DFT results

Compound; Space group; Method; Result
tetragonal Zn4Pt5Sc; P4/mmm; r2SCAN meta-GGA; "DOS at EF with SOC 0.29 per eV per atom; cohesive energy Ec including the spin-orbit interaction 4.29 eV per atom"
RhPt3Cu2; P4/mmm; r2SCAN meta-GGA; E_form -0.12 eV per atom
AgMgPt2O6; Cmmm; r2SCAN meta-GGA; "K/G 4.62; longitudinal sound velocity 5.17 km s⁻¹; transverse sound velocity 2.12 km s⁻¹; mean acoustic wave velocity 2.40 km s⁻¹; Debye temperature 317 K; minimal lattice thermal conductivity (k_min) 1.0 W m-1 K-1"
orthorhombic In2Mg5Sc; Amm2; r2SCAN meta-GGA; E_form -0.18 eV per atom